Within HSE06 on r2SCAN+rVV10 geometries, wurtzite AlN with Mg on 16.7% of the cation sites and Ta on 8.33% of the cation sites (stress-free, one quasi-random Al36Mg8Ta4N48 cell, uniform polarization reversal through the layered hexagonal structure) is found to have a calculated energy band gap (at the transition state) of 2.15 eV. Within HSE06 on r2SCAN+rVV10 geometries, Ba-substituted perovskite SrTiO$_{3}$ (1 Ba on Sr sites per 8 formula units) (R3m phase, no external stress) (remark: not checked against measurements) is found to have a calculated energy band gap of 3.47 eV. Within HSE06 on r2SCAN+rVV10 geometries, the polar Pca2₁ phase of HfO$_{2}$ with 6.25 cat.% Y and 6.25 cat.% Nb (stress-free, one SQS (Hf$_{28}$Y$_{2}$Nb$_{2}$O$_{64}$), homogeneous switching, polar layers become spacers and spacers become polar) (remark: another path to the same state is lower) is found to have a calculated energy band gap (at the transition state) of 5.09 eV. Within DFT (r2SCAN), Hf$_{0.5}$Zr$_{0.5}$O$_{2}$ (Pbcn, No. 60) with Sn substituting on 6.25% of the cation sites plus uncompensated vacancies on 3.12% of the O sublattice (zero stress, one Hf$_{15}$Zr$_{15}$Sn$_{2}$O$_{62}$ special quasirandom structure (SQS)) (remark: not checked against measurements) is found to have a calculated energy band gap (counting any defect levels) of 1.87 eV.